tetragonal SnIn6Mg [P4/mmm, No. 123] | r²SCAN | average atomic basin volume of magnesium from Bader analysis 9.0 Å3 | average atomic basin volume of indium from Bader analysis 27.7 Å3 | average atomic basin volume of tin from Bader analysis 28.2 Å3
hexagonal ZnMn6P4 [P-6m2, No. 187] | r²SCAN | average atomic basin volume of manganese from Bader analysis 10.8 Å3 | average atomic basin volume of zinc from Bader analysis 13.0 Å3 | average atomic basin volume of phosphorus from Bader analysis 17.4 Å3
monoclinic FeLaGe2O7 [P21/c, No. 14] | r²SCAN+U | average atomic basin volume of lanthanum from Bader analysis 17.6 Å3 | average atomic basin volume of iron from Bader analysis 8.7 Å3 | average atomic basin volume of germanium from Bader analysis 7.9 Å3 | average atomic basin volume of oxygen from Bader analysis 14.4 Å3
tetragonal Ir5Sc2GeB2 [P4/mbm, No. 127] | r²SCAN | average atomic basin volume of scandium from Bader analysis 9.3 Å3 | average atomic basin volume of iridium from Bader analysis 17.9 Å3 | average atomic basin volume of germanium from Bader analysis 12.3 Å3 | average atomic basin volume of boron from Bader analysis 6.8 Å3
monoclinic MnBa2Br6 [P21/c, No. 14] | r²SCAN+U+rVV10 | average atomic basin volume of barium from Bader analysis 26.8 Å3 | average atomic basin volume of manganese from Bader analysis 12.2 Å3 | average atomic basin volume of bromine from Bader analysis 37.1 Å3
monoclinic MoNiO4 [P21/c, No. 14] | r²SCAN+U | average atomic basin volume of nickel from Bader analysis 8.9 Å3 | average atomic basin volume of molybdenum from Bader analysis 10.8 Å3 | average atomic basin volume of oxygen from Bader analysis 14.1 Å3
LaBi2Cu2O4Se2 [I4/mmm] | r²SCAN+rVV10 | average atomic basin volume of lanthanum from Bader analysis 17.4 Å3 | average atomic basin volume of bismuth from Bader analysis 20.3 Å3 | average atomic basin volume of copper from Bader analysis 13.1 Å3 | average atomic basin volume of oxygen from Bader analysis 13.5 Å3 | average atomic basin volume of selenium from Bader analysis 26.5 Å3
Y4PtTeSe2 [P2/m] | r²SCAN+rVV10 | average atomic basin volume of yttrium from Bader analysis 16.0 Å3 | average atomic basin volume of platinum from Bader analysis 36.0 Å3 | average atomic basin volume of tellurium from Bader analysis 37.9 Å3 | average atomic basin volume of selenium from Bader analysis 33.0 Å3
orthorhombic Al2Fr2As2O7 [Imm2, No. 44] | r²SCAN | average atomic basin volume of francium from Bader analysis 40.6 Å3 | average atomic basin volume of aluminum from Bader analysis 3.6 Å3 | average atomic basin volume of arsenic from Bader analysis 19.2 Å3 | average atomic basin volume of oxygen from Bader analysis 17.6 Å3
Eu(ClO4)3 [P63/m] | r²SCAN | average atomic basin volume of europium from Bader analysis 14.8 Å3 | average atomic basin volume of chlorine from Bader analysis 5.2 Å3 | average atomic basin volume of oxygen from Bader analysis 15.1 Å3
tetragonal Au4TiSc [P4/mmm, No. 123] | r²SCAN | average atomic basin volume of scandium from Bader analysis 10.1 Å3 | average atomic basin volume of titanium from Bader analysis 10.2 Å3 | average atomic basin volume of gold from Bader analysis 21.3 Å3
triclinic NH4Ge3O8B [P-1, No. 2] | r²SCAN | average atomic basin volume of nitrogen from Bader analysis 15.9 Å3 | average atomic basin volume of hydrogen from Bader analysis 2.7 Å3 | average atomic basin volume of germanium from Bader analysis 7.7 Å3 | average atomic basin volume of boron from Bader analysis 1.2 Å3 | average atomic basin volume of oxygen from Bader analysis 16.0 Å3
orthorhombic ZnCu2Ca6 [Immm, No. 71] | r²SCAN | average atomic basin volume of calcium from Bader analysis 19.5 Å3 | average atomic basin volume of copper from Bader analysis 38.7 Å3 | average atomic basin volume of zinc from Bader analysis 55.7 Å3
tetragonal InMn2Hf3 [P4/mmm, No. 123] | r²SCAN | average atomic basin volume of hafnium from Bader analysis 15.4 Å3 | average atomic basin volume of manganese from Bader analysis 17.7 Å3 | average atomic basin volume of indium from Bader analysis 24.3 Å3
orthorhombic ULiNa2Se4 [Fmmm, No. 69] | r²SCAN | average atomic basin volume of sodium from Bader analysis 9.5 Å3 | average atomic basin volume of lithium from Bader analysis 4.1 Å3 | average atomic basin volume of uranium from Bader analysis 19.9 Å3 | average atomic basin volume of selenium from Bader analysis 37.7 Å3
monoclinic MnLi2F5 [C2/c, No. 15] | r²SCAN+U | average atomic basin volume of lithium from Bader analysis 3.0 Å3 | average atomic basin volume of manganese from Bader analysis 7.6 Å3 | average atomic basin volume of fluorine from Bader analysis 14.1 Å3
ThP4O12 [P-1] | r²SCAN | average atomic basin volume of thorium from Bader analysis 17.0 Å3 | average atomic basin volume of phosphorus from Bader analysis 2.8 Å3 | average atomic basin volume of oxygen from Bader analysis 16.2 Å3
double perovskite IrMgGd2O6 | r²SCAN | average atomic basin volume of gadolinium from Bader analysis 13.9 Å3 | average atomic basin volume of magnesium from Bader analysis 4.4 Å3 | average atomic basin volume of iridium from Bader analysis 11.9 Å3 | average atomic basin volume of oxygen from Bader analysis 12.1 Å3
trigonal Sn4Pd9La2 [P-3m1, No. 164] | r²SCAN | average atomic basin volume of lanthanum from Bader analysis 21.4 Å3 | average atomic basin volume of palladium from Bader analysis 19.8 Å3 | average atomic basin volume of tin from Bader analysis 19.7 Å3
monoclinic C6Cl10 [P21/c, No. 14] | r²SCAN+rVV10 | average atomic basin volume of carbon from Bader analysis 7.7 Å3 | average atomic basin volume of chlorine from Bader analysis 27.2 Å3
La2CuZnAs2O2 [P-4m2] | r²SCAN | average atomic basin volume of lanthanum from Bader analysis 19.7 Å3 | average atomic basin volume of copper from Bader analysis 14.6 Å3 | average atomic basin volume of zinc from Bader analysis 13.9 Å3 | average atomic basin volume of arsenic from Bader analysis 27.2 Å3 | average atomic basin volume of oxygen from Bader analysis 13.2 Å3
triclinic C6H14N4S2 [P-1, No. 2] | r²SCAN+rVV10 | average atomic basin volume of carbon from Bader analysis 9.5 Å3 | average atomic basin volume of hydrogen from Bader analysis 5.1 Å3 | average atomic basin volume of nitrogen from Bader analysis 16.1 Å3 | average atomic basin volume of sulfur from Bader analysis 31.1 Å3
tetragonal PbAg2BaF8 [I-4, No. 82] | r²SCAN | average atomic basin volume of silver from Bader analysis 22.2 Å3 | average atomic basin volume of barium from Bader analysis 24.0 Å3 | average atomic basin volume of lead from Bader analysis 12.3 Å3 | average atomic basin volume of fluorine from Bader analysis 14.4 Å3
Th3WN6 [Cmc21] | r²SCAN | average atomic basin volume of thorium from Bader analysis 18.9 Å3 | average atomic basin volume of tungsten from Bader analysis 12.7 Å3 | average atomic basin volume of nitrogen from Bader analysis 15.4 Å3